Calculated properties

1. ordered Hf0.5Zr0.5O2 (space group Pc), Hf-site Ga adjacent to an O-site vacancy, polar orthorhombic phase, Hf and Zr in alternate (001) planes, charge 0, spin 1/2, on the O site with 2 Hf and 1 Zr at a mean 2.11 Å, about C1 symmetry, nucleus: O with 2 Zr at 2.09 to 2.21 Å, 1 Hf at 2.19 Å and 1 Ga at 2.27 Å, 2.27 Å from the atom with the most spin: r²SCAN on HSE06 geometries (remark: this charge is never the stable one; in a test radical the isotropic part was over 25% off the all-electron value) isotropic part of the ¹⁷O hyperfine tensor -12.8 MHz, axial component of the ¹⁷O hyperfine tensor, (A∥ − A_iso)/2 -2.27 MHz
2. m-ZrO2, Zr-site La adjacent to Zr-site Si, charge 0, spin 1/2, about C1 symmetry, nucleus: O with 3 Zr at 2.03 to 2.14 Å, 2.66 Å from the atom with the most spin: hybrid DFT (HSE06) (remark: a lower, rearranged state exists) isotropic part of the ¹⁷O hyperfine tensor -8.30 MHz, axial component of the ¹⁷O hyperfine tensor, (A∥ − A_iso)/2 -6.40 MHz, electric quadrupole interaction constant eQV_zz/h of O-17 -0.52 MHz, η_EFG 0.29, spin density integrated over the atom's Voronoi cell 0.036 electrons, s-orbital spin population in the atom's PAW sphere 0.001 electrons
3. α-Al2O3 (space group R-3c), C on O's site next to interstitial Cu, charge 0, spin 1/2, about C1 symmetry, nucleus: O with 4 Al at 1.88 to 2.12 Å and 1 Cu at 2.06 Å, 2.06 Å from the atom with the most spin: hybrid DFT (HSE06) isotropic part of the ¹⁷O hyperfine tensor -35.1 MHz, axial component of the ¹⁷O hyperfine tensor, (A∥ − A_iso)/2 -8.07 MHz, electric quadrupole interaction constant eQV_zz/h of O-17 1.45 MHz, η_EFG 0.85, spin density integrated over the atom's Voronoi cell 0.043 electrons, s-orbital spin population in the atom's PAW sphere 0.004 electrons
4. monoclinic HfO2 (space group P21/c), Se on O's site, charge +1, spin 1/2, on the O site with 3 Hf at a mean 2.08 Å, about C1 symmetry, nucleus: O with 3 Hf at 2.05 to 2.25 Å, 2.44 Å from the atom with the most spin: PBEsol on HSE06 geometries (remark: this charge is never the stable one) isotropic part of the ¹⁷O hyperfine tensor -29.7 MHz, axial component of the ¹⁷O hyperfine tensor, (A∥ − A_iso)/2 -31.8 MHz, electric quadrupole interaction constant eQV_zz/h of O-17 -1.81 MHz, spin density integrated over the atom's Voronoi cell 0.202 electrons
5. bixbyite Y2O3, Y-site Al adjacent to Y-site Ge, charge 0, spin 1/2, on the Y site with 6 O at a mean 2.28 Å and the Y site with 6 O at a mean 2.28 Å, about C1 symmetry, nucleus: O with 3 Y at 2.17 to 2.25 Å, 2.58 Å from the atom with the most spin: PBEsol on HSE06 geometries (remark: this charge is never the stable one) isotropic part of the ¹⁷O hyperfine tensor -35.5 MHz, axial component of the ¹⁷O hyperfine tensor, (A∥ − A_iso)/2 -9.61 MHz, electric quadrupole interaction constant eQV_zz/h of O-17 -2.00 MHz, spin density integrated over the atom's Voronoi cell 0.078 electrons